DFT results

monoclinic ZrO2 (P21/c), La on Zr's site next to a vacancy of O, charge +2, spin 1/2, on the O site with 3 Zr at a mean 2.09 Å, about C1 symmetry, nucleus: O with 3 Zr at 2.15 to 2.62 Å and 1 O at 2.43 Å, with the most spin by r²SCAN on HSE06 geometries (remark: in a test radical the isotropic part was over 25% off the all-electron value) => Fermi contact hyperfine coupling a_iso of ¹⁷O -86.3 MHz, anisotropic ¹⁷O hyperfine coupling constant b (A∥ = a + 2b) -104 MHz
alpha-Al2O3 (R-3c, #167), aluminum-site rhodium (Rh_Al), charge -3, spin 1/2, about C1 symmetry, nucleus: O with 3 Al at 1.79 to 1.86 Å and 1 Rh at 2.12 Å, 2.12 Å from the atom with the most spin by HSE (remark: this charge is never the stable one) => Fermi contact hyperfine coupling a_iso of ¹⁷O -41.4 MHz, anisotropic ¹⁷O hyperfine coupling constant b (A∥ = a + 2b) -9.69 MHz, ¹⁷O quadrupole coupling constant -1.36 MHz, η 0.55, spin-up minus spin-down electron count in the atom's Voronoi cell 0.053 electrons, integrated s spin density inside the atomic PAW sphere 0.005 electrons
monoclinic HfO2 (P2_1/c, #14), aluminum–sulfur complex (Al_Hf–S_O), charge 0, spin 1/2, on the O site with 3 Hf at a mean 2.08 Å, about C1 symmetry, nucleus: O with 3 Hf at 2.09 to 2.12 Å, 3.04 Å from the atom with the most spin by HSE (remark: this charge is never the stable one) => Fermi contact hyperfine coupling a_iso of ¹⁷O -4.85 MHz, anisotropic ¹⁷O hyperfine coupling constant b (A∥ = a + 2b) -3.23 MHz, ¹⁷O quadrupole coupling constant 1.75 MHz, η 0.69, spin-up minus spin-down electron count in the atom's Voronoi cell 0.022 electrons, integrated s spin density inside the atomic PAW sphere 0.001 electrons
MgO, gallium–lithium complex (Ga_Mg–Li_Mg), charge -1, spin 1/2, about C2v symmetry, nucleus: O with 1 Ga at 2.03 Å, 4 Mg at 2.07 to 2.10 Å and 1 Li at 2.21 Å, 2.03 Å from the atom with the most spin, mean of 2 alike by HSE (remark: this charge is never the stable one) => Fermi contact hyperfine coupling a_iso of ¹⁷O -106 MHz, anisotropic ¹⁷O hyperfine coupling constant b (A∥ = a + 2b) -10.1 MHz, ¹⁷O quadrupole coupling constant -2.18 MHz, η 0.45, spin-up minus spin-down electron count in the atom's Voronoi cell 0.066 electrons, integrated s spin density inside the atomic PAW sphere 0.011 electrons
HfZrO4 (Pc, #7), fluorine–tantalum complex (F_O–Ta_Hf), polar orthorhombic phase, Hf and Zr in alternate (001) planes, charge -1, spin 1/2, on the O site with 2 Hf and 2 Zr at a mean 2.19 Å, about C1 symmetry, nucleus: O with 1 Hf at 2.09 Å, 1 Ta at 2.09 Å and 1 Zr at 2.13 Å, 2.09 Å from the atom with the most spin by r²SCAN on HSE06 geometries (remark: this charge is never the stable one; in a test radical the isotropic part was over 25% off the all-electron value) => Fermi contact hyperfine coupling a_iso of ¹⁷O -15.8 MHz, anisotropic ¹⁷O hyperfine coupling constant b (A∥ = a + 2b) -5.99 MHz